Computed values

ωB97M-V//ωB97X-D3(BJ) predicts that gaseous Zr(MeCp) (name: (methylcyclopentadienyl)zirconium) (remark: spin-contaminated) has a proportion of Zr 5s character in the extra electron's orbital in the optimised anion structure of 74 %, a proportion of the added electron's orbital lying outside the occupied shells of the free atoms at the optimized anion geometry of 23 % and a r_rms (added-electron orbital, anion at its optimized geometry) of 2.9 Å. ωB97M-V//ωB97X-D3(BJ) predicts that gaseous ZrCl(NMe2) (name: chloro(dimethylamido)zirconium) has a proportion of Zr 5s character in the extra electron's orbital in the optimised anion structure of 62 %, a proportion of Zr 4d character in the extra electron's orbital in the optimised anion structure of 29 %, a proportion of the added electron's orbital lying outside the occupied shells of the free atoms at the optimized anion geometry of 7 % and a r_rms (added-electron orbital, anion at its optimized geometry) of 2.5 Å.